Simulation summary

monoclinic zirconia (P21/c), Ca_Zr–Ti_Zr pair, charge -1, spin 1/2, about C1 symmetry, nucleus: O with 3 Zr at 2.05 to 2.18 Å, 2.76 Å from the atom with the most spin by r²SCAN on HSE06 geometries (remark: this charge is never the stable one) → ¹⁷O C_Q -0.50 MHz, net spin within the atom's Voronoi cell 0.021 electrons